- ThCu₄Ag(311) surface [F4̄3m]: r2SCAN (remark: on the Cu3Ag side of (311), next to Cu and Th) dissociative chemisorption energy of CH₄ with fragments on neighbouring sites at the r²SCAN level -0.66 eV
- Y2Ru2Sn [Immm], (112) surface: r2SCAN (remark: on (112), C next to Ru, H to Ru and Y) dissociative chemisorption energy of CH₄ with fragments on neighbouring sites at the r²SCAN level -0.22 eV
- Ca₅N₃(100) surface [C2/m]: r2SCAN (remark: on (100), C next to Ca, H to N) dissociative chemisorption energy of CH₄ with fragments on neighbouring sites at the r²SCAN level -1.15 eV
- Y3Zr2Sn3 [P63/mcm], (11-20) surface: r2SCAN (remark: on the Sn side of (11−20), C next to Zr, H to Y and Zr) dissociative chemisorption energy of CH₄ with fragments on neighbouring sites at the r²SCAN level -2.02 eV
- Li₈GeO₆(101̄0) surface [P6₃cm]: r2SCAN (remark: on (10−10), C next to Li, H to O) dissociative chemisorption energy of CH₄ with fragments on neighbouring sites at the r²SCAN level 0.51 eV
- TiTa₆V₁₂WS₃₈(011) surface [P1]: r2SCAN (remark: on the first side of (011), C next to V, H to S) dissociative chemisorption energy of CH₄ with fragments on neighbouring sites at the r²SCAN level 1.30 eV
- B20 CoGe [P213], (110) surface: r2SCAN (remark: on the first side of (110), nearest to Co) dissociative chemisorption energy of CH₄ with fragments on neighbouring sites at the r²SCAN level 0.97 eV
- Cu₄Si(110) surface [P2₁3]: r2SCAN (remark: on (110), C next to Si, H to Cu) dissociative chemisorption energy of CH₄ with fragments on neighbouring sites at the r²SCAN level 0.10 eV
- Rh₅Ge₃(0001) surface [P6₃/mcm]: r2SCAN (remark: on (0001), next to Rh) dissociative chemisorption energy of CH₄ with fragments on neighbouring sites at the r²SCAN level 0.40 eV
- ErMn₂Si₂(001) surface [I4/mmm]: r2SCAN (remark: on the Er side of (001), nearest to Er and Si) dissociative chemisorption energy of CH₄ with fragments on neighbouring sites at the r²SCAN level 0.07 eV
- Mo16Ru19Ir18Zn27 [Amm2], (100) surface: r2SCAN (remark: on the first side of (100), next to Ru) dissociative chemisorption energy of CH₄ with fragments on neighbouring sites at the r²SCAN level 0.32 eV
- BaAc₂O₄(001) surface [Pnma]: r2SCAN (remark: on (001), C next to Ac and Ba, H to O) dissociative chemisorption energy of CH₄ with fragments on neighbouring sites at the r²SCAN level 0.82 eV
- DyCu₄Ag(111) surface [F4̄3m]: r2SCAN (remark: on the Dy side of (111), nearest to Cu and Dy) dissociative chemisorption energy of CH₄ with fragments on neighbouring sites at the r²SCAN level 0.19 eV
- Al₂Nb₆O₁₁(0001) surface [P3̄m1]: r2SCAN (remark: on (0001), C next to Al, H to O) dissociative chemisorption energy of CH₄ with fragments on neighbouring sites at the r²SCAN level 0.05 eV
- Ba₃La₂Bi₃(0001) surface [P6₃/mcm]: r2SCAN (remark: on the first side of (0001), nearest to Ba) dissociative chemisorption energy of CH₄ with fragments on neighbouring sites at the r²SCAN level -1.09 eV
- Ca₃Zr₅O₁₃(104) surface [P1̄]: r2SCAN (remark: on (104), C next to Ca, H to O) dissociative chemisorption energy of CH₄ with fragments on neighbouring sites at the r²SCAN level 0.81 eV
- PrCoGe₂(131) surface [Cmcm]: r2SCAN (remark: on (131), nearest to Co) dissociative chemisorption energy of CH₄ with fragments on neighbouring sites at the r²SCAN level 0.00 eV
- CaHf₁₅C₈N₈(010) surface [Pm]: r2SCAN (remark: on the CaHf3CN3 side of (010), C next to Hf, H to C) dissociative chemisorption energy of CH₄ with fragments on neighbouring sites at the r²SCAN level 0.10 eV
- Cs₃K₃Ge₄O(112̄0) surface [P6₃mc]: r2SCAN (remark: on (11−20), C next to Cs, H to O) dissociative chemisorption energy of CH₄ with fragments on neighbouring sites at the r²SCAN level -0.27 eV
- Ca12RhCu11As12 [P-62m], (11-24) surface: r2SCAN (remark: on the RhCu5As6 side of (11−24), next to Ca and Rh) dissociative chemisorption energy of CH₄ with fragments on neighbouring sites at the r²SCAN level -0.61 eV
- NbNi4Cu4InGa6 [P-43m], (110) surface: r2SCAN (remark: on the NbNi2Cu2InGa2 side of (110), C next to Nb, H to Cu, Nb and Ni) dissociative chemisorption energy of CH₄ with fragments on neighbouring sites at the r²SCAN level -0.32 eV
- Zn₆ScTi₂O₄N₅(010) surface [Cmc2₁]: r2SCAN (remark: on (010), C next to Sc, H to O) dissociative chemisorption energy of CH₄ with fragments on neighbouring sites at the r²SCAN level 0.27 eV
- ZrOsTe [F-43m], (110) surface: r2SCAN (remark: on (110), C next to Os, H to Os and Zr) dissociative chemisorption energy of CH₄ with fragments on neighbouring sites at the r²SCAN level -0.71 eV
- Ir₂Be₂Zn(110) surface [I4/mmm]: r2SCAN (remark: on (110), C next to Be and Ir, H to Ir) dissociative chemisorption energy of CH₄ with fragments on neighbouring sites at the r²SCAN level 0.00 eV
- Mo₁₀Ru₁₅Ir₁₄Zn₂₁(001) surface [C2/m]: r2SCAN (remark: on the first side of (001), nearest to Ru) dissociative chemisorption energy of CH₄ with fragments on neighbouring sites at the r²SCAN level 0.19 eV
- Ba₈SnO₆(100) surface [Amm2]: r2SCAN (remark: on the Ba3SnO2 side of (100), C next to Ba, H to O) dissociative chemisorption energy of CH₄ with fragments on neighbouring sites at the r²SCAN level 0.36 eV
- naquite (FeSi), (100) surface: r2SCAN (remark: on the second side of (100), C next to Fe, H to Fe and Si) dissociative chemisorption energy of CH₄ with fragments on neighbouring sites at the r²SCAN level 0.65 eV
- PdSe(110) surface [P4₂/mmc]: r2SCAN (remark: on (110), next to Pd) dissociative chemisorption energy of CH₄ with fragments on neighbouring sites at the r²SCAN level 1.29 eV
- Ca6NiCu5As6 [P-62m], (30-34) surface: r2SCAN (remark: on (30−34), next to Ca and Ni) dissociative chemisorption energy of CH₄ with fragments on neighbouring sites at the r²SCAN level -0.14 eV
- La12CoNi9Ir2Al12 [Pm], (10-1) surface: r2SCAN (remark: on the La3CoNi2 side of (10−1), next to Co and La) dissociative chemisorption energy of CH₄ with fragments on neighbouring sites at the r²SCAN level -0.91 eV
- B20 RuSi(100) surface: r2SCAN (remark: on (100), nearest to Ru) dissociative chemisorption energy of CH₄ with fragments on neighbouring sites at the r²SCAN level 0.41 eV
- Ru₂GaAs(100) surface [P2₁]: r2SCAN (remark: on (100), next to Ru) dissociative chemisorption energy of CH₄ with fragments on neighbouring sites at the r²SCAN level 0.39 eV